DFT results

compound; symmetry; case; functional; remark; result
clean β-Si3N4(0001) slab; -; C atom (bonded to H and 2 C) of intact adsorbed Pt(MeCp)Me3, θ = 0.67 nm⁻²; PBEsol ΔSCF on r2SCAN+rVV10 geometries; "not checked against measurements; the surface is metastable, as it has a lower form; partly dissociated, with a bond stretched by over 18%; at best metastable, as a reacted form is lower"; core-level C 1s binding-energy shift (relative to C bonded to H, 2 C and Pt in gaseous Pt(MeCp)Me3, 1.43, 1.43 and 2.33 Å from its heavy neighbours) -0.04 eV
the reaction CH2N(CH2)CH2CH2N* → CH2CH2N(CH2)CH2* + N* on Al-terminated Ni2Al3(10-11); -; -; harmonic transition-state theory on RPBE//rev-vdW-DF2; -; "log10(k_f/s⁻¹) at 200 °C 0.7; log10(k_f/s⁻¹) at 300 °C 3.0; log10(k_f/s⁻¹) at 400 °C 4.6; log₁₀(k_−1/s⁻¹), reverse step, per site with θ = 1 for each reacting adsorbate, T = 300 °C -4.7"
isolated Co adatom on Cu(110) under 1.5% biaxial tensile strain; -; -; transition-state theory on PBEsol with r2SCAN+rVV10's prefactor; "not checked against measurements; the adatom is metastable, as it's lower once it enters or rearranges the surface"; "per-path rate constant for hopping in the lowest-barrier direction at 25 °C 3.9e+06 s⁻¹; per-path rate constant for hopping in the lowest-barrier direction at 100 °C 5.7e+07 s⁻¹; per-path rate constant for hopping in the lowest-barrier direction at 250 °C 1.2e+09 s⁻¹; per-path rate constant for hopping in the lowest-barrier direction at 400 °C 6.7e+09 s⁻¹"
AbC AcB-stacked antiparallel heterobilayer of MgBr2 on SnSe2; -; stacking sequence read from the bottom up, capital letters denote anions, lattice-matched by strain; HSE06 on r2SCAN+rVV10 geometries; not checked against measurements; calculated band gap E_g 1.5 eV
m-HfO2; -; calcium substitutional on hafnium next to a niobium substitutional on hafnium, ground-state structure at each charge state q; DFT-HSE06; "the pair may not be bound; the supercell may bias an open shell's anisotropy; not checked against measurements"; "change in defect formation energy at -1.5% volumetric strain under hydrostatic deformation, charge state -3, Fermi level at the VBM 247 meV; change in defect formation energy at +1.5% volumetric strain under hydrostatic deformation, charge state -3, Fermi level at the VBM -206 meV; ΔE_form (-2% biaxial strain, (001) plane, q = -3, E_F at VBM) 618 meV; ΔE_form (+2% biaxial strain, (001) plane, q = -3, E_F at VBM) -530 meV; change in defect formation energy at -1% strain under uniaxial stress along [100], charge state -3, Fermi level at the VBM 180 meV; change in defect formation energy at +1% strain under uniaxial stress along [100], charge state -3, Fermi level at the VBM -181 meV"
free-standing monolayer 1H-MoS2 with one Re_Mo substitutional defect and one adsorbed Pt atom; -; -; HSE06+rVV10 on r2SCAN+rVV10 geometries; "not checked against measurements; the top is a crossing of two electronic states; a lower state that displaces an atom of the sheet isn't counted"; through-sheet diffusion barrier from the deepest site 3.13 eV
Ni2Si; Pnma, orthorhombic; P_{i} diffusion, stable configuration: substitutional P on the Si sublattice plus the ejected Si atom; DFT-r2SCAN; "not checked against measurements; the lowest interstitial has a host atom off its site, which may take a high barrier to reach; in the undisturbed crystal it would dissolve less, bind to vacancies more strongly and perhaps move faster; the small cell strains the saddle, raising its energy; reaching this path from the most stable site may cost more"; "activation energy for migration along [010] neglecting zero-point energy 0.85 eV; ZPE-corrected diffusion barrier along [010] 0.83 eV"
interstitial H near the interface of GeO2 on Ge(111); -; 2.2 Å into the amorphous GeO2 from interface 1, bonded to 1 O at charge +1, bonded to 1 O at charge -1; TASK; "one site in one model; the H stays a proton, with its electrons on the stack's own atoms; the same calculation in HSE06 missed its lab check"; effective electron correlation energy, U_eff, of the defect in charge state 0 -0.25 eV
α-cristobalite SiO2(101) with 4.9 single silanols per nm²; -; "band of the Si-O stretch of O bonded to Hf and Si (mixed with the Hf-O stretch of O bonded to Hf and Si; one mode per cell) at the reacting site before the step O-HfCl3* + MeNH2 → O-HfCl2(NHMe)* + HCl (earlier: HfCl4 binds at O-H and loses Cl as HCl), 1.6 nm² cell"; rev-vdW-DF2; such values missed their lab check in r2SCAN+rVV10; harmonic vibrational frequency 999 cm⁻¹
W2C; P-31m; Cr migration by the vacancy mechanism, on W's site, paired with a vacancy of W; optB86b-vdW on r2SCAN geometries; "not checked against measurements; activation energies built on it missed their lab check"; "migration energy along [001] 2.42 eV; upper bound on the 3D migration barrier 2.47 eV; highest saddle-point energy for solute jumps, relative to the most stable solute–vacancy pair 2.05 eV"
HfZrO4; Pc, monoclinic; cobalt substitutional on hafnium, polar orthorhombic phase, Hf and Zr in alternate (001) planes, charge -1, spin 2, about C1 symmetry, nucleus: O with 2 Zr at 2.09 to 2.22 Å, 1 Co at 2.22 Å and 1 Hf at 2.23 Å, 2.22 Å from the atom with the most spin; r2SCAN on HSE06 geometries; in a test radical the isotropic part was over 25% off the all-electron value; "¹⁷O isotropic hyperfine coupling constant -11.0 MHz; ¹⁷O anisotropic HFCC A_aniso (A∥ = A_iso + 2A_aniso) -4.05 MHz"
corundum (Al2O3); -; calcium substitutional on aluminum next to a fluorine substitutional on oxygen, charge -1, spin 1/2, about C1 symmetry, nucleus: Al with 5 O at 1.83 to 2.03 Å, with the most spin; DFT-HSE06; this charge is never the stable one; "²⁷Al C_Q -8.86 MHz; asymmetry parameter η 0.24; ∫(ρ↑ − ρ↓) dV over the atom's Voronoi cell 0.322 electrons; local s-channel spin population (PAW-sphere projection) 0.080 electrons; p contribution to the site's PAW-sphere spin magnetisation 0.068 electrons; d-orbital spin population in the atom's PAW sphere 0.018 electrons"
addition channel of the gas-phase OsO4 + HI reaction leading to OsO3(OH)I; -; -; ωB97X-D3(BJ); -; "molar reaction entropy Δ_rS at T = 298 K and p = 1 bar -125.0 J/(mol K); zero-point vibrational energy contribution to the heat of reaction 17.9 kJ/mol"
zinc-blende BAs; -; gold at an interstitial site, optimal growth conditions for doping, Au at -0.12 eV on a chemical-potential scale where the pure element is 0; r2SCAN with HSE06 band edges; "a lower state may be missing; not checked against measurements"; "E_f(q = +1, E_F = E_VBM) 6.65 eV; E_f(q = 0, E_F = E_VBM) 7.97 eV; defect formation enthalpy with the Fermi energy at midgap 7.56 eV"
clean GeO2(110) (rutile); -; reaction Ge(hfac)3* + Hhfac(g) → Ge(hfac)4* + H* (on O) at a top Ge atom (originally bonded to 5 O), A = 1.43 nm² per surface cell; ωB97M-V//r2SCAN+rVV10; "not checked against measurements; a state may be metastable; crowded by its periodic images; sensitive to the slab's thickness"; ΔE of ligand uptake -0.26 eV
Sn on Zn's site with added H near the interface of amorphous Al2O3 on ZnO(11-20); -; ZnO side of interface 1, d = 2.3 Å; DFT-HSE06; "one site in one model; this method missed its lab check"; ε(+3/+1) − E_VBM, ZnO 2.33 eV
a parallel bilayer of WSi2N4 sliding from AbBcBbA BcCaCcB to AbBcBbA CaAbAaC stacking; -; at +4% biaxial strain, sites lettered from the bottom, anions in capitals; HSE06-D3(BJ) on r2SCAN+rVV10 geometries; not checked against measurements; "change in the potential step ΔV = V(vacuum above) − V(vacuum below) -398.8 mV; 2D switchable OOP polarization (half the absolute change in dipole moment per area) 1.766 pC/m"
reaction Ir(CH2CHCHCH2)(Cp)* → Ir(CH2CHCHCH2)* + (Cp)* on Ir(211) precovered with 7.7 CO per nm²; -; lateral cell area: 1.82 nm²; RPBE//rev-vdW-DF2; "the barrier may be too high, as the path starts above the reactants' lowest state; DFT didn't follow the whole path; the reactant is unbound in this method, so this means little"; forward barrier E_a,fwd, referenced to the adsorbed reactant 3.00 eV
wurtzite-type AlN with magnesium substituted on 16.7% and germanium on 16.7% of the cation sites; -; σ = 0, Al32Mg8Ge8N48 SQS (one configuration), homogeneous P reversal, wurtzite → h-BN-like → inverted wurtzite; DFT (LDA); "the same calculation in r2SCAN+rVV10 missed its lab check; real films switch at far lower fields"; "intrinsic coercive field from the maximum slope of the switching path, forward 29.5 MV/cm; homogeneous-switching coercive field from the path's steepest slope, backward 28.8 MV/cm"
tetragonal (P42/nmc) Hf0.5Zr0.5O2 with Ti on 12.5% of the cation sites; -; clamped to the polar phase's (111) plane at -2% biaxial strain, in its own lowest orientation, one quasi-random Hf14Zr14Ti4O64 cell; r2SCAN+rVV10; the tetragonal cell is distorted, and is tetragonal only on average; "V/N_cation 33.00 Å^3; σ_in-plane, mean (+ tensile, − compressive) -3.0 GPa"
InP; F-43m, cubic; Si_P at the In-core Lomer edge dislocation, Burgers vector 1/2⟨110⟩, line along ⟨110⟩, glide plane (001), core structure: 5/7 ring, one defect per 16.7 Å of line; dielectric-dependent r2SCAN hybrid on r2SCAN geometries; "the same calculation in r2SCAN missed its lab check in Si; the core shifts or is rebuilt, so it depends on the defects' spacing; includes the potential of a charged line, which depends on the cell; the crystal between the cell's cores is strongly sheared"; binding energy to the dislocation (positive = attractive) for a mid-gap Fermi level, charge state +1 at the core and -1 in the bulk 0.56 eV
β-SiC; -; hydrogen at an interstitial site, total magnetic moment 1 μB for q = 0 and 0 μB for q = -1, metastable configuration at q = 0; HISS; "one charge is never the lowest (negative U); such values missed their lab check"; "vertical emission energy for radiative electron capture at charge state 0 0.86 eV; vertical photoionization energy for electron emission from charge state -1 2.06 eV; vertical optical emission energy, defect to valence band, charge -1 before capture 0.70 eV; E_abs for hole photoemission to the valence band from q = 0 (vertical) 1.90 eV"
bare RuO2(110); -; ordered monolayer of the phosphonic acid C12H27O3P (R-PO(OH)2 → RPO3H* + H*, R = dodecyl, H* on a surface anion), 3.4 molecules per nm², 2 per cell; r2SCAN+rVV10 on rev-vdW-DF2 geometries; "this kind of calculation missed its lab check; r2SCAN+rVV10's magnetism here may be an artefact; such changes were mostly too negative; a proton has passed between the heads, so the equation gives their average form; without spin, though the layer may be magnetic"; ΔWF upon coating -0.29 eV
regular C-C bond with 2 added H atoms near the SiO2/4H-SiC polar-face interface, model 4; -; interface 1 (SiO2 on the silicon face, (0001), of 4H-SiC), 1.1 Å into the 4H-SiC; DFT-HSE06; "one site in one model; this method missed its lab check"; A_iso(C-13) at the site of maximum spin density, q = -1 215.7 MHz
non-crystalline In–Ga–Zn oxide with [In]:[Ga]:[Zn] = 10:1:1; -; "Ga atom (neighbours O at 1.83, 1.84, 1.86 and 1.87 Å; nearest metal In at 3.21 Å), no defects, quench #7"; r2SCAN ΔSCF; "not checked against measurements; a learned potential made the glass"; Ga 2p chemical shift in binding energy, referenced to the average of all Ga sites in the defect-free film -0.11 eV
Al(CH3CH(CH2)CH3)(Cp)(ads) → Al(CH3CH(CH2)CH3)(ads) + Cp(ads) on NiAl(100) (Al termination); -; -; r2SCAN+rVV10//rev-vdW-DF2; "this method puts whole depositions too far uphill; an adsorbate's ring lies on the surface, and has nearly left its metal"; reaction energy with each species adsorbed separately -1.16 eV
CH3OH* → CH3O* + H* on Ru(10-15) with 2.4 Me-amd per nm²; -; 1.69 nm² cell, Me-amd: N,N'-dimethylacetamidinate; optB88-vdW//rev-vdW-DF2; not checked against measurements; reaction energy with each species adsorbed separately -0.36 eV
Ta; Im-3m, cubic; free-standing (111) slab, 2.96 nm thick,, 31 atomic layers thick, [1-21] transport direction, T = 300 K; PBEsol on rescaled r2SCAN geometries; "not checked against measurements; functionals differ widely on its moments"; "Sharvin conductance per unit width 30.0 G₀/nm; Sharvin conductance per unit cross section G_Sh/A 0.791 ×10¹⁵ S/m²; ballistic G/A as a fraction of the bulk value 0.437; conductivity ratio σ/σ_bulk assuming equal, constant relaxation times 0.216"
2H-WSe2 (P63/mmc) with V on 12.5% of the W sites (2.0×10²¹ cm⁻³); -; bulk layered crystal, periodic array of neutral dopants, at the undoped r2SCAN+rVV10 lattice, no spin-orbit coupling; LAK on r2SCAN+rVV10 geometries; "not checked against measurements; the band is ill-defined at some k-points; the mass is rough, as the band is strongly mixed"; band velocity at the Fermi surface normalized to the undoped band's (corrected for the dopant array's band folding) 0.93
InGaZnO4; P2/m, monoclinic; technetium substitutional on gallium, Ga and Zn ordered in rows, charge 0, spin 2, about Cs symmetry, nucleus: Zn with 4 O at 1.97 to 2.03 Å, 3.14 Å from the atom with the most spin, mean of 2 alike; DFT-HSE06; the isotropic part lacks core polarization; "principal component of A(⁶⁷Zn) with the smallest absolute value 2.33 MHz; intermediate-magnitude principal value of the ⁶⁷Zn hyperfine tensor 2.39 MHz; zinc-67 hyperfine interaction along the principal axis of strongest coupling 2.83 MHz"
2D MoS2 (one monolayer thick) after uptake of 8.6 Cl atoms per nm²; -; A = 1.40 nm² per surface cell; RPBE//r2SCAN+rVV10; a rebuilt layer, which a real surface needn't reach; change in vacuum level on surface modification, aligned to the potential in the slab interior 0.46 eV
the aqueous cleavage of the Si-O bond of SiH(CH3)2-OSiH3 (a cluster model of a silylated oxide or low-k film) by HF2⁻; -; 3 further explicit waters, etchant at 1 mol/L, associative path; r2SCAN-D4/SMD//B3LYP-D4; this method missed its lab check; "ΔG(separated reactants → reactant complex) at 25 °C 28.9 kJ/mol; G(TS1) − G(separated reactants) for Si–F formation at 25 °C 81.3 kJ/mol; Gibbs free energy of the intermediate (adduct) relative to the separated reactants at 25 °C 48.1 kJ/mol; Gibbs free energy of TS2 (Si–O bond cleavage with H transfer) relative to the separated reactants at 25 °C 63.3 kJ/mol; G_rel of the product complex (25 °C, reference: infinitely separated reactants) 26.7 kJ/mol"